Calculations on the reaction Si-H* + butanal → Si-(butanal·H)* on dimerized Si(100)-(2×1) surface saturated with one H atom per dimer atom (supercell area of 1.18 nm²) with rev-vdW-DF2//r²SCAN+rVV10 (remark: r2SCAN+rVV10 missed its lab check on barriers) yield an activation barrier (from the adsorbed state) of 1.07 eV and a transition-state energy (relative to the separated reactants) of 0.73 eV. Calculations on the recoil ejection of HfF from the surface of fluorinated monoclinic HfO2(001), with 7.6 bridging F per nm² (kick along the outward normal to the group HfF as a whole with ligands that it shared with its neighbours, which has 4 Hf-O, 1 Hf-F and 1 F-Hf bonds to the surface and whose Hf lies 1.13 Å below the highest atom, 1.06 nm² cell at 0 K) with RPBE on r²SCAN geometries (remark: not checked against measurements) yield a frozen-atom removal energy (to take neutral HfF far away with every atom frozen) of 18.03 eV. Calculations on the gas-phase reaction Mo((CH3)3CN)2(N(CH3)2)2 → MoH((CH3)3CN)2(N(CH3)2) + CH3NCH2 with PBE0-D3(BJ) yield a magnitude of the transition state's imaginary frequency of 179 cm-1, a C-H distance in the transition state (breaking bond) of 1.954 Å, a Mo-N distance in the transition state (breaking bond) of 2.40 Å and a Mo-H distance in the transition state (forming bond) of 1.813 Å. Calculations on the gas-phase reaction TiCp(NMe2)3 → TiCp(NMe2)2 + NMe2 with CCSD(T)//PBE0-D3(BJ) (remark: not checked against measurements) yield a bond dissociation enthalpy at 298 K of 296.8 kJ/mol. Calculations on Mg-doped Σ13 (431)[1̄11] symmetric tilt grain boundary in bcc Mo (X_Mo substitutional at the GB, distance to GB plane 3.5 Å, one X atom per 1.01 nm²) with r2SCAN (remark: this method missed its lab check) yield a segregation energy from a substitutional site in bulk Mo (negative if bound) of 0.17 eV. Calculations on Al₀.₇₅Sc₀.₂₅N (wurtzite), Lu content 8.33% of cation sites (fully relaxed, one Al₃₂Sc₁₂Lu₄N₄₈ SQS, lowest unconstrained polarization switching pathway found for 48 f.u.) with HSE06 on r²SCAN+rVV10 geometries (remark: not checked against measurements) yield a switching barrier of 62.4 meV per formula unit. Calculations on Pt substituting for one Ta atom at a depth of 0.8 Å in Si-terminated TaSi₂(101̄2) with rev-vdW-DF2 (remark: this method missed its lab check on pure metals) yield a substitution energy (Pt taken from solid Pt, Ta returned to solid Ta) of 0.12 eV and a segregation energy (from the like site 4.2 Å deep, negative if this site is favored) of -1.51 eV. With ωB97M-V//PBE0-D3(BJ), we obtain for the gas-phase reaction ZrBr4 + HF → ZrFBr3 + HBr (remark: not checked against measurements; the barrier from the reactants' complex may be much higher) an activation enthalpy at 298 K (one step, from separated reactants) of 2.1 kJ/mol, a Gibbs energy of activation at 298 K and 1 bar (one step, from separated reactants) of 40 kJ/mol, a Gibbs energy of activation at 500 K and 1 bar (one step, from separated reactants) of 66 kJ/mol and a Gibbs energy of activation at 700 K and 1 bar (one step, from separated reactants) of 92 kJ/mol. Calculations on the Si adatom on Ni/Si-terminated fluorite NiSi2(110) (bulk-truncated surface) with RPBE (remark: not checked against measurements; which defect holds an off-stoichiometry is unsure; this ideal face wouldn't be stable in equilibrium) yield an effective formation energy (against the bulk, stoichiometric crystal at 300 °C) of -0.12 eV. Calculations on the reaction Rh(CH2CHCHCH2)(Cp)* → Rh(CH2CHCCH2)(Cp)* + H* on Rh(111) with rev-vdW-DF2 yield a C-H distance in the transition state (breaking bond) of 1.49 Å, a magnitude of the transition state's imaginary frequency (rigid slab) of 719 cm-1, a net Bader charge on the adsorbate in the transition state of -0.06 e and a zero-point correction to the forward barrier of -0.17 eV. With r²SCAN+rVV10, we obtain for the band of the O-H stretch of hydrogen-bonded OH bonded to Si (one mode per cell) at the reacting site before the step O-H* + (O)2HfCl2* → (O)3HfCl* + HCl (earlier: HfCl4 binds at O-H and loses Cl as HCl, then the grafted group loses Cl as HCl to another O-H) on amorphous SiO2 with 4.1 OH per nm² (1.5 nm² cell) (remark: not checked against measurements; one small patch, and a learned potential made the glass) an infrared intensity (per cell, field normal to the surface) of 160 km/mol. With ωB97M-V//ωB97X-D3(BJ), we obtain for the electron-induced loss of a singly charged hydrogen cation from gas-phase BH(OH₂) leaving neutral B(OH₂) and 2 free electrons (remark: not checked against measurements; a structure keeps a stray imaginary mode; the neutral has a lower form) a thermochemical threshold energy at 0 K of 17.11 eV. Calculations on a P atom occupying a F lattice site in cubic CaF₂ with G0W0@r²SCAN + r²SCAN relaxation energies (remark: the host's gap may be too narrow; not converged with the cell's size; not checked against measurements) yield a transition level above valence band (+2/+1) of 5.81 eV, a transition level above valence band (+1/0) of 6.70 eV, a transition level above valence band (0/-1) of 7.36 eV and a transition level above valence band (-1/-2) of 8.79 eV. Calculations on Si on B's site in h-BN in P63/mmc (at the measured lattice, charge +1) with r2SCAN yield a Bader charge of N (mean over 3 atoms 1.7 Å from the defect's centre) of -2.25 e, a Bader charge of N (one atom 2.0 Å from the defect's centre) of -2.28 e, a Bader charge of B (mean over 7 atoms 2.7 Å from the defect's centre) of 2.23 e, a Bader charge of B (mean over 2 atoms 2.8 Å from the defect's centre) of 2.21 e, a Bader charge of N (mean over 2 atoms 3.0 Å from the defect's centre) of -2.22 e and a Bader charge of N (mean over 4 atoms 3.5 Å from the defect's centre) of -2.22 e. Calculations on an O atom (neighbours Ga at 1.85 Å (which has 4 O), Ga at 1.87 Å (4 O), Ga at 1.91 Å (4 O); 2.35 Å from the defect) at an O vacancy (charge +2; the missing O was bonded to 4 Ga; nearest metals Ga at 2.1 Å, Ga at 2.1 Å, Ga at 2.1 Å, Ga at 2.2 Å and Ga at 3.3 Å) in a-InGaO (In:Ga = 1:2) with LAK on r²SCAN geometries (remark: such values missed their lab check; a learned potential made the glass) yield a quadrupole coupling C_Q of ¹⁷O of 6.28 MHz and a field-gradient asymmetry η of 0.40. Calculations on the ligand transfer F* + TiCl4 → Cl* + TiFCl3, which hands Cl to a top Al atom (originally bonded to 4 F and 2 O) on amorphous AlOF (cell area 1.39 nm²) with RPBE//r²SCAN+rVV10 (remark: r2SCAN+rVV10 missed its lab check on barriers; a higher saddle may lie on the way; a lower path may exist; one site of one small amorphous model; the barrier may be largely the molecule's release from another site; the product has a lower form; the starting site has a lower form) yield an overall barrier (largest rise from any state to a later one, desorption included) of 2.02 eV. Calculations on the fourth transition state in the aqueous cleavage of the Si-O bond of Si-OH at a corner of the cage Si4O6, whose other corners bear H (a cluster model of SiO2) by F⁻ (3 further explicit waters, etchant at 1 mol/L, associative path; at this point: Si-O breaks) with ωB97M-V/SMD//B3LYP-D4 yield a Si-O Wiberg bond order (bond to the leaving group) of 0.10, an intrinsic atomic orbital charge on the central Si of 1.88 e and an intrinsic atomic orbital charge on the leaving O of -0.79 e. Calculations on the Cl-transfer step from adsorbed SiCl(CH₃)₂ to the Co(0001) surface, SiCl(CH₃)₂* → Si(CH₃)₂* + Cl* with RPBE//rev-vdW-DF2 (remark: not checked against measurements) yield a reaction energy (each species adsorbed separately) of -0.31 eV. Calculations on a C atom occupying an Al lattice site in YAG (Y₃Al₅O₁₂) in Ia3̄d (Wyckoff position 24d, 4 O neighbors, mean distance 1.77 Å, chemical potentials referenced to the elemental phases (Δμ_i = 0)) with HSE06 (remark: not checked against measurements) yield a formation energy with Fermi level in mid gap of 6.12 eV, a most stable charge with Fermi level in mid gap of 1 e, a formation energy with Fermi level at valence band top (charge +1) of 2.97 eV and a formation energy with Fermi level at valence band top (charge -1) of 13.15 eV. With ωB97X-D3(BJ), we obtain for gaseous SF4⁻ (doublet, anion of: sulfur tetrafluoride) a zero-point energy of 0.217 eV, a lowest harmonic wavenumber of 147 cm-1 and a highest harmonic wavenumber of 581 cm-1. With PBE0-D3(BJ)//ωB97X-D3(BJ), we obtain for the gas-phase dissociative electron attachment e⁻ + SiHCl2Br → SiHCl2⁻ + Br (remark: not checked against measurements) a thermochemical threshold energy at 0 K of 1.67 eV. Calculations on single F atom adsorbed on an a-Al₂O₃ slab bearing 7.2 OH per square nanometre (at an adsorbate coverage of 0.90 per square nanometre) with r²SCAN+rVV10 (remark: one small patch, and a learned potential made the glass; the surface is metastable, as it has a lower form; a bond of the surface opens) yield a net Bader charge on the adsorbate of -0.89 e, a vacuum level shift on adsorption of 0.16 eV and a magnitude of the adsorbate's Hirshfeld spin moment of 0.00 μB. With ωB97M-V//ωB97X-D3(BJ), we obtain for the gas-phase dissociative ionization e⁻ + MoOCl2 → MoCl2 + O⁺ + 2 e⁻ (remark: not checked against measurements) a thermochemical threshold energy at 0 K of 20.31 eV. Calculations on RuO4 adsorbed on a full inhibitor layer of trichloro(propyl)silane (bound by Si(nPr)Cl3 → SiC3H7Cl* + 2 Cl*; 1.3 per nm²) on bare Ru(0001) (1.57 nm² cell) with rev-vdW-DF2//r²SCAN+rVV10 (remark: not checked against measurements) yield a molecular adsorption energy (negative if bound) of -4.09 eV.